Calculated properties

formula & symmetry & case & functional & remark & result \\
\hline
orthorhombic HfPbGe$_2$O$_8$ & Cmm2 & - & PBEsol & - & bulk modulus 194 GPa \\
TaNbAs2 & Pc & - & rev-vdW-DF2 & - & average volume per atom 17.5 Å³/atom \\
NbZrN & P4/nmm & - & r2SCAN & - & average volume per atom 14.9 Å³/atom \\
tetragonal Zr$_2$RuZn & P4/mmm & - & r2SCAN & - & intrinsic resistivity at 300 K 27.1 micro-ohm cm \\
tetragonal ordered Cs$_2$Sr$_2$As$_{0.5}$P$_{0.5}$Bi & I4mm & - & HSEsol & without LO-TO splitting & maximum zone-center phonon frequency (no LO-TO splitting) 191 cm⁻¹ \\
rhombohedral Cd$_3$S$_2$Se & R3m & - & HSE06 & - & E$_{form}$ -0.77 eV/atom \\
Nb3Fe3Ni3In2Ga & Imm2 & - & PBEsol+DMFT & - & largest screened d-shell local moment in the paramagnetic phase 1.282 μ_B; maximum instantaneous local moment of a d shell 2.027 μ_B; quasiparticle mass renormalisation 2.745 \\
monoclinic Ta$_2$Ru$_2$IrCo$_3$ & C2/m & - & HSE06 & - & bulk modulus 297 GPa \\
orthorhombic ordered Sn$_{0.25}$Si$_{0.75}$Pb & Amm2 & - & HSE06 & - & density of states within about 0.4 eV of the Fermi energy 0.330 states/eV per atom \\
tetragonal VMo & P4/nmm & (4+4) SL & HSE06 & - & average volume per atom 14.2 Å³/atom \\
tetragonal MgZr$_2$Sn & P4/mmm & - & HSE12s & - & calculated band gap 0.00 eV \\
tetragonal BeMgSnSiP$_4$ & I-4 & - & PBEsol & - & C$_{13}$ 58.09 GPa; C$_{33}$ 125.8 GPa; C$_{44}$ 48.00 GPa; Poisson's ratio (Voigt–Reuss–Hill average) 0.283; polycrystalline longitudinal elastic wave velocity v$_l$ 6.400 km/s; polycrystalline transverse sound velocity 3.520 km/s \\